Computed values

the gas-phase dissociation SiH2(py)⁻ → SiH2⁻ + pyridine, py: pyridine by ωB97M-V//ωB97X-D3(BJ) (remark: not checked against measurements) => ΔE_diss(0 K) 1.05 eV
gas-phase dissociation SnMe(NMe2)2⁻ → SnMe(NMe2) + NMe2⁻ by ωB97M-V//ωB97X-D3(BJ) (remark: not checked against measurements) => ΔE_diss(0 K) 2.55 eV